First-principles data

Calculations on Rb2TiI4Cl2 (C2/m) with r²SCAN+rVV10 shifted to the HSE06 gap yield a long-wavelength index of refraction of 2.23, a high-frequency dielectric constant of 4.96, a refractive index at 589 nm of 3.31, a long-wavelength birefringence of 0.230, a birefringence Δn at 589 nm of 1.946 and a direct-transition absorption onset at α = 1 × 10⁴ cm⁻¹ of 2.00 eV. With r2SCAN, we obtain for AlZnTiSc (I-4m2, no. 119) a net magnetization of 0.00 μ_B/atom.